Simulation summary

| Compound | Symmetry | Theory | Remark | Heat of formation [eV/atom] |
|---|---|---|---|---|
| triclinic WS3 | P-1 | r2SCAN+rVV10 | doubtful: it includes the strain energy of another functional's geometry | -0.50 |